Simulation summary

We ran SevenNet-0 (machine-learned potential) on InCd₆Sb [I4/mmm, no. 139] and found that its formation energy per atom is 0.0 eV per atom. When CuPtRh₆ [C2/m, no. 12] is calculated with DFT-PBEsol, the formation energy per atom is 0.0 eV per atom.